C14 TiCr2 [P63/mmc], (10-10) surface, 12.5 Å film by vdW-DF2 (remark: doubtful: it includes the strain energy of another functional's geometry) -> surface energy σ 2.4 J/m²
TiV2Cr [P4/mmm], (110) surface, 6.2 Å film by hybrid DFT (HSE06) (remark: doubtful: it includes the strain energy of another functional's geometry) -> surface energy σ 2.5 J/m²
Ru₃Ti₂Sc [No. 123], (1 1 0)-oriented surface, 8.7-Å-thick slab by hybrid DFT (HSE06) (remark: doubtful: it includes the strain energy of another functional's geometry) -> surface energy σ 2.7 J/m²
Cu2SiTe3 [Cc], (010) surface, 6.2 Å film by DFT (LDA) (remark: doubtful: it includes the strain energy of another functional's geometry) -> surface energy σ 0.4 J/m²